{"formula": "m-HfO2", "case": "Ir interstitial, charge +2, spin 1/2, about Ci symmetry, nucleus: Hf with 7 O at 2.02 to 2.29 Å, 4.73 Å from the atom with the most spin, mean of 2 alike", "xc": "HSE06", "remark": "hardly checked against measurements for such a metal; the isotropic part lacks core polarization", "¹⁷⁷Hf isotropic hyperfine parameter a_iso [MHz]": 8.63, "¹⁷⁷Hf dipolar HFC A_dip (A∥ = A_iso + 2A_dip) [MHz]": 1.40}